DFT results

r²SCAN-D4//PBE0-D3(BJ) predicts that the gas-phase reaction Al(N(CH3)2)2Br → Al(N(CH3)2)Br + N(CH3)2 (remark: not checked against measurements) has a reaction enthalpy at 298 K of 343.8 kJ/mol. PBE0-D3(BJ)//ωB97X-D3(BJ) gives the gas-phase oxidative addition Pt(CH3)2(CO)2 + SiH4 → PtH(SiH3)(CH3)2(CO)2 (remark: the same calculation in ωB97M-V missed its lab check on transition metals' reaction enthalpies) a reaction enthalpy at 298 K of 25.7 kJ/mol. r²SCAN+rVV10//PBE0-D3(BJ) predicts that the gas-phase reaction SiH3OCH(CH2N(CH3)2)(CH3) → CH3N(CH2)CH3 + SiH3OCHCH3 (remark: not checked against measurements) has a reaction enthalpy at 298 K of 300.3 kJ/mol. r²SCAN-D4//PBE0-D3(BJ) predicts that the gas-phase reaction In(NEt2)3 → In(NHEt)(NEt2)2 + C2H4 (remark: not checked against measurements) has a reaction enthalpy at 298 K of 81.7 kJ/mol. PBE0-D3(BJ) gives the gas-phase reaction ZrCp(OiPr)3 → ZrCpH(OiPr)2 + Me2CO (remark: not checked against measurements) a reaction enthalpy at 298 K of 206.2 kJ/mol and a reaction entropy at 298 K and 1 bar of 169 J/(mol K). r²SCAN-D4//ωB97X-D3(BJ) predicts that the gas-phase oxidative addition Rh(EtCp)(CO) + Si2H6 → Rh(EtCp)(SiH3)2(CO) (remark: the same calculation in ωB97M-V missed its lab check on transition metals' reaction enthalpies) has a reaction enthalpy at 298 K of -271.2 kJ/mol. ωB97M(2)//PBE0-D3(BJ) predicts that the gas-phase reaction WOCl4 + H2O → WOCl3(OH) + HCl (remark: not checked against measurements) has a reaction enthalpy at 298 K of 0.6 kJ/mol. ωB97M(2)//PBE0-D3(BJ) gives the gas-phase reaction Al(C2H5)2F → Al(C2H5)(CH2)F + CH3 (remark: not checked against measurements) a reaction enthalpy at 298 K of 348.9 kJ/mol. ωB97M-V//ωB97X-D3(BJ) gives MoO2Cl2 + HI → MoO2ClI + HCl (gas-phase protonolysis) (remark: this method missed its lab check on transition metals' reaction enthalpies) a reaction enthalpy at 298 K of 2.2 kJ/mol, a Gibbs energy of reaction at 100 °C and 1 bar of 0.7 kJ/mol, a Gibbs energy of reaction at 200 °C and 1 bar of 0.4 kJ/mol, a Gibbs energy of reaction at 300 °C and 1 bar of 0.1 kJ/mol and a Gibbs energy of reaction at 400 °C and 1 bar of -0.2 kJ/mol. ωB97M-V//PBE0-D3(BJ) gives the gas-phase reaction Bi(OEt)3 → Bi(OH)(OEt)2 + C2H4 (remark: not checked against measurements) a reaction enthalpy at 298 K of 54.1 kJ/mol, a Gibbs energy of reaction at 298 K and 1 bar of 7 kJ/mol, a Gibbs energy of reaction at 500 K and 1 bar of -28 kJ/mol and a Gibbs energy of reaction at 700 K and 1 bar of -62 kJ/mol. PBE0-D3(BJ)//ωB97X-D3(BJ) gives the gas-phase reaction Hf(N(CH3)2)4 + Si(NH2)4 → Hf(NHSi(NH2)3)(N(CH3)2)3 + HN(CH3)2 (second reactant: a molecular model of an amino group; surface modeled: silicon nitride) (remark: not checked against measurements; the new group bends back onto the metal, which a surface may not allow) a reaction enthalpy at 298 K of -42.9 kJ/mol. r²SCAN-D4//PBE0-D3(BJ) predicts that the gas-phase reaction Mo(CH2CHCH2)Cp(CO)2 → MoCp(CO)2 + CH2CHCH2 (remark: not checked against measurements; a ground state's spin is unsure) has a reaction enthalpy at 298 K of 314.5 kJ/mol. ωB97M-V//PBE0-D3(BJ) predicts that the gas-phase reaction SiCl3N(C(CH3)(NCH(CH3)2))(CH(CH3)2) → SiCl3N(C(CH3)(NCHCH3))(CH(CH3)2) + CH3 (remark: not checked against measurements) has a reaction enthalpy at 298 K of 323.8 kJ/mol. ωB97M-V//ωB97X-D3(BJ) gives the gas-phase reaction C6H5NH2 + Si(OH)(OSiH3)3 → H2O + Si(OSiH3)3(NHC6H5) (second reactant: a molecular model of a lone silanol; surface modeled: silica) (remark: not checked against measurements) a reaction enthalpy at 298 K of 34.1 kJ/mol, a Gibbs energy of reaction at 100 °C and 1 bar of 52.4 kJ/mol, a Gibbs energy of reaction at 200 °C and 1 bar of 57.6 kJ/mol, a Gibbs energy of reaction at 300 °C and 1 bar of 62.9 kJ/mol and a Gibbs energy of reaction at 400 °C and 1 bar of 68.3 kJ/mol. r²SCAN-D4//PBE0-D3(BJ) predicts that the gas-phase reaction GaH2(NEtMe) → GaH3 + MeN=CHMe (remark: not checked against measurements) has a reaction enthalpy at 298 K of 128.9 kJ/mol. ωB97M-V//ωB97X-D3(BJ) gives the gas-phase reaction Si(CH3)3(NHSi(CH3)3) + SiH3OH → Si(CH3)3(OSiH3) + Si(CH3)3(NH2) (second reactant: a molecular model of a lone silanol, in its smallest model; surface modeled: silica) (remark: not checked against measurements) a reaction enthalpy at 298 K of -52.7 kJ/mol, a Gibbs energy of reaction at 100 °C and 1 bar of -63.6 kJ/mol, a Gibbs energy of reaction at 200 °C and 1 bar of -66.3 kJ/mol, a Gibbs energy of reaction at 300 °C and 1 bar of -68.9 kJ/mol and a Gibbs energy of reaction at 400 °C and 1 bar of -71.4 kJ/mol. PW6B95-D3(BJ)//ωB97X-D3(BJ) gives the gas-phase reaction Al(CH3)3 + HOSiH2OSiH2OH → Al(OSiH2OSiH2OH)(CH3)2 + CH4 (second reactant: a molecular model of a pair of neighbouring silanols; surface modeled: silica) (remark: not checked against measurements; the new group bends back onto the metal, which a surface may not allow) a reaction enthalpy at 298 K of -232.3 kJ/mol. ωB97M(2)//PBE0-D3(BJ) gives the gas-phase reaction BMe2(OtBu) → BMe2(OH) + Me2C=CH2 (remark: not checked against measurements) a reaction enthalpy at 298 K of 52.3 kJ/mol. PBE0-D3(BJ) predicts that the gas-phase reaction Zn(OiPr)2 + H2S → Zn(OiPr)(SH) + iPrOH (remark: not checked against measurements) has a reaction enthalpy at 298 K of -60.4 kJ/mol and a reaction entropy at 298 K and 1 bar of 37 J/(mol K). CCSD(T)//PBE0-D3(BJ) gives the gas-phase reaction Se(NEtMe)2 + H2O → Se(NEtMe)(OH) + HNEtMe (remark: not checked against measurements) a reaction enthalpy at 298 K of 29.6 kJ/mol. ωB97M(2)//PBE0-D3(BJ) gives the gas-phase reaction TaCl4(OiPr) → TaHCl4 + Me2CO (remark: not checked against measurements) a reaction enthalpy at 298 K of 214.5 kJ/mol. PBE0-D3(BJ) predicts that the gas-phase reaction IrF5 + SiH4 → IrHF4 + SiH3F (remark: not checked against measurements; spin-orbit coupling is treated only roughly; a ground state's spin is unsure) has a reaction enthalpy at 298 K of -267.9 kJ/mol and a reaction entropy at 298 K and 1 bar of 6 J/(mol K). r²SCAN-D4//ωB97X-D3(BJ) gives the gas-phase silylation Ru(EtCp)(dmpd) + SiH4 → Ru(SiH3)(dmpd) + EtCpH (EtCpH: 1-ethylcyclopentadiene, dmpd: 2,4-dimethylpentadienyl) (remark: not checked against measurements) a reaction enthalpy at 298 K of 252.8 kJ/mol. r²SCAN-D4//PBE0-D3(BJ) predicts that the gas-phase reaction Y(dmap)3 + H2O → Y(OH)(dmap)2 + Hdmap (dmap: 1-dimethylamino-2-propoxo) (remark: not checked against measurements) has a reaction enthalpy at 298 K of 42.9 kJ/mol.